LDA predicts that an atomically thin sheet of TaWReS6 (space group Cm) (2 layers) (remark: doubtful) has an electron affinity of 4.69 eV.